LDA+SOC gives D022 HfAl₃ (space group #139) (remark: doubtful: it includes the strain energy of another functional's geometry) a ΔEf of -0.4 eV/atom.

PBE+D3(BJ) predicts that LaOBiS₂ (space group #129) has a ΔEf of -1.9 eV/atom.

r2SCAN+rVV10 predicts that HfZrTaNbS₈ (space group #10) (remark: doubtful: it includes the strain energy of another functional's geometry) has a ΔEf of -1.5 eV/atom.

PET-OMAD-S (machine-learned potential) gives the scandium indium aluminum nitride Sc₃In₂AlN₆ (space group #156) a ΔEf of -1.2 eV/atom.

PET-OMAD-S (machine-learned potential) predicts that Cd₅SeTe₄ (space group #160) has a ΔEf of -0.4 eV/atom.

PBE+D3(BJ) predicts that AgGaSSe (space group #156) has a ΔEf of -0.1 eV/atom.

DFT (PBEsol) gives TaPt7Si8 (space group Pm) a ΔEf of -0.7 eV/atom.

DFT-LDA predicts that trigonal IrTe₂ has a ΔEf of -0.2 eV/atom.

DFT-LDA predicts that In₅P₂As₃ (space group #160) (remark: doubtful: it includes the strain energy of another functional's geometry) has a ΔEf of -0.2 eV/atom.

DFT (PBE) gives the hafnium tungsten zirconium silicide HfWZr₂Si₄ (space group #6) a ΔEf of -0.6 eV/atom.

rev-vdW-DF2 predicts that AlB₇N₈ (space group #42) (remark: doubtful: it includes the strain energy of another functional's geometry) has a ΔEf of -1.2 eV/atom.

rev-vdW-DF2 gives the tin lead oxide SnPbO₂ (space group #8) a ΔEf of -1.3 eV/atom.

Experimentally, YAlO3 (perovskite, Pnma) has a formation enthalpy of -1813.4 kJ/mol (298 K). DFT (PBE) predicts that the yttrium aluminum oxide YAlO₃ (space group #140) (remark: doubtful: it includes the strain energy of another functional's geometry) has a ΔEf of -3.2 eV/atom.

As measured, CuGaSe2 (I-42d) has a formation enthalpy of -316.6 kJ/mol. DFT-LDA predicts that the copper gallium selenide CuGaSe₂ (space group #194) has a ΔEf of -0.2 eV/atom.

MACE-MPA-0 (machine-learned potential) gives Bi4As (space group I4/mmm) (remark: doubtful: it relaxed to a cell whose proportions differ from the given one's by over 8%) a ΔEf of 0.2 eV/atom.

MACE-MPA-0 (machine-learned potential) gives MgHgZnO3 (space group P3m1) a ΔEf of -1.5 eV/atom.

PBE+U gives the potassium chromium manganese fluoride K₂CrMnF₈ (space group #14) a ΔEf of -3.0 eV/atom.

DFT (PBE) predicts that Sc4Te2Se (space group R-3m) has a ΔEf of -1.1 eV/atom.

PET-OMAD-S (machine-learned potential) predicts that Ag2AuCl3 (space group P-3m1) has a ΔEf of -0.2 eV/atom.

In experiments on BaSe (Fm-3m), the formation enthalpy is -89 kcal/mol (298.15 K). PET-MAD-S 1.6 (machine-learned potential) predicts that rock-salt BaSe has a ΔEf of -2.4 eV/atom.

MACE-MPA-0 (machine-learned potential) predicts that Cd₂AsI (space group #187) has a ΔEf of -0.2 eV/atom.

PBE+U gives GdNb₂Fe₁₀ intermetallic (space group #71) a ΔEf of 0.0 eV/atom.

DFT (PBEsol) predicts that Al₄PAs₂Sb (space group #160) has a ΔEf of -0.3 eV/atom.

WC gives Hf₂GeSiO₈ (space group #82) a ΔEf of -3.0 eV/atom.

RPBE gives the cadmium magnesium telluride CdMgTe₂ (space group #156) a ΔEf of -0.7 eV/atom.

DFT (PBEsol) predicts that HfZrN2 (space group P-6m2) has a ΔEf of -1.9 eV/atom.

DFT-LDA predicts that Li₂PTaO₆ (space group #146) has a ΔEf of -2.7 eV/atom.

MS2 predicts that Sn2Sb2Te5 (space group P-1) (P-1 order with 50% unlike pairs) (remark: doubtful: it includes the strain energy of another functional's geometry) has a ΔEf of -0.2 eV/atom.

DFT (PBE) gives MoRuSe₂Te₂ (space group #10) a ΔEf of -0.2 eV/atom.

As measured, SiC (cubic, beta, F-43m) has a formation enthalpy of -65.3 kJ/mol (298.15 K). LAK gives SiC (space group #194) (remark: doubtful: it includes the strain energy of another functional's geometry) a ΔEf of 0.6 eV/atom.

Measurements on ScS (Fm-3m) find a formation enthalpy of -413 kJ/mol, or -2.14 eV/atom (NaCl type, 298 K). r2SCAN+rVV10 gives rock-salt ScS (space group #225) a ΔEf of -2.2 eV/atom.

DFT (PBE) predicts that Co₂₁B₆Sb₂ (space group #225) has a ΔEf of -0.2 eV/atom.